Calculated properties

Zn2MgTe3 (space group #156), P at the Te position (next to 1 Mg and 3 Zn), 8.33% P
functional: r²SCAN
lattice parameter a: 4.351 Å
c lattice constant: 10.72 Å
average distance from the dopant site to its 4 nearest neighbors: 2.389 Å
ΔV_atom/V_atom: -3.059 %

Ga2AlN3 (space group #36)
functional: GGA-PBEsol
average nearest-neighbor distance around Ga (CN = 4): 1.950 Å

wurtzite CdS (space group #186), (10-10) surface plane, 10.7 Å film
functional: r²SCAN
E_surf: 0.42 J/m2

KAuS (space group Cmcm), N substituting for S, 1 in 8
functional: r2SCAN+rVV10
total magnetization of the cell: 1 Bohr magnetons
largest local spin magnetic moment μ_spin: 0.564 Bohr magnetons

MoWSi4 (space group #12), neutral vacant Si site (next to 3 Mo, 5 Si and 2 W), 36-atom cell, from the pure elements
functional: GGA-PBE
remark: doubtful: it includes the strain energy of another functional's geometry
formation enthalpy: 2.54 eV

BCT-ZnO
functional: GGA-PBEsol
calculated Eg^dir: 0.685 eV
observed: ZnO (P63mc): band gap = 3.35 eV (300 K)

Sn3Ge3P5N3 (space group P-6)
functional: MACE-MPA-0 (machine-learned potential)
remark: doubtful: it relaxed to a cell whose proportions differ from the given one's by over 8%
compression modulus: 38 GPa

In2AlGaS6 (space group P1)
functional: PET-OMAD-S (machine-learned potential)
G_VRH: 17.42 GPa
Young's modulus (Voigt–Reuss–Hill average): 42.80 GPa
frequency of the highest optical mode at Γ in the computed cell: 485.9 1/cm
energy of mixing ΔE_mix (reference states: InGaS3 and InAlS3, both in space group Cc): 0.249 meV per atom
Hill-averaged Poisson ratio: 0.229
longitudinal sound velocity vl (polycrystalline): 3.697 km/s

Ag2Se (space group #63), (100) surface plane, 9.0 Å film
functional: DFT-LDA
IP: 5.61 eV

orthorhombic PtGe, (010) surface plane, 7.4 Å film
functional: SCAN
work function φ: 4.92 eV

alpha-PbF2 (space group Pnma), (010) surface, 7.7 Å film
functional: r²SCAN
calculated Eg^dir: 4.982 eV
observed: bulk PbF2 (cubic, Fm-3m): band gap = 5.0 eV

orthorhombic NiGe (space group #62), (001) surface plane, 8.6 Å film
functional: MACE-MPA-0 (machine-learned potential)
E_surf: 1.24 J/m2